Simulation summary

Formula & Space group & Method & Remark & Formation energy per atom [eV per atom] \\
\hline
LiCu$_{3}$ZrTe$_{4}$ & P$\bar{4}$3m, No. 215 & r2SCAN meta-GGA & - & -0.6 \\
Sc$_{2}$CuO$_{4}$ & I4/mmm, No. 139 & optB88-vdW & doubtful: it includes the strain energy of another functional's geometry & -2.8 \\